Simulation summary

r²SCAN predicts that La₅PtZn₄ (101) (P4/mmm) (slab thickness = 14.5 Å) (remark: doubtful: the cell, or its vacuum, may be too small for this result) has a surface formation energy of 0.9 J/m^2.
PET-MAD-S 1.6 (machine-learned potential) gives La₄Pd₄Sn₃Zn (Pm) a Voigt–Reuss–Hill shear modulus of 21.95 GPa, an isotropic Young's modulus in the Voigt–Reuss–Hill (VRH) scheme of 58.99 GPa, a highest Γ-point phonon frequency of the simulation cell of 165.9 cm⁻¹, an excess enthalpy over a mechanical mixture of Pnma LaPdZn and Pnma LaPdSn of 16.91 meV per atom, a Poisson's ratio ν_H in the Hill approximation of 0.344 and a longitudinal sound speed in the polycrystalline material of 3.374 km s⁻¹.
PET-MAD-S 1.6+D3(BJ) (machine-learned potential) gives Re2SSe3 (P-1) (remark: without LO-TO splitting) a maximum zone-center phonon frequency (no LO-TO splitting) of 399 cm⁻¹.
MACE-MPA-0 (machine-learned potential) predicts that a V_Cd⁰ center (site 5 of 5) in Cd₅PbS₂Se₄ (Cm) (36-atom supercell, referenced to the pure elements) has an E_form of 1.9 eV.